Computed values

At the DFT-HSE06 level, triclinic NaSrP3O9 (P-1) shows a high-frequency dielectric constant of 2.41, an index of refraction (n) of 1.55, a n_max − n_min of 0.028, a normal-incidence reflectance below the band gap of 0.047 and an optical polarizability of 14.0 Å³ per formula unit.